First-principles data

LaThB4C4 (P4/m, No. 83) by phonons alone in r²SCAN, at 300 K → electron mean free path λ at room temperature (r2SCAN) 7.6 nm
YThB2N2 (Amm2, No. 38) by phonons alone in r²SCAN, at 300 K → electron mean free path λ at room temperature (r2SCAN) 16.3 nm
Li2PtP (R-3m, No. 166) by phonons alone in r²SCAN, at 300 K → electron mean free path λ at room temperature (r2SCAN) 6.2 nm
SrOsPH (P4/nmm) by phonons alone in r²SCAN, at 300 K → electron mean free path λ at room temperature (r2SCAN) 13.0 nm
LiPd4InGe (P4/mmm, No. 123) by phonons alone in r²SCAN, at 300 K → electron mean free path λ at room temperature (r2SCAN) 24.6 nm
LiPtH (P-6m2, No. 187) by phonons alone in r²SCAN, at 300 K → electron mean free path λ at room temperature (r2SCAN) 27.4 nm
Mo3P2S2 (R3m) by phonons alone in r²SCAN, at 300 K → electron mean free path λ at room temperature (r2SCAN) 8.9 nm
YRh2In (Fm-3m, No. 225) by phonons alone in r²SCAN, at 300 K → electron mean free path λ at room temperature (r2SCAN) 27.3 nm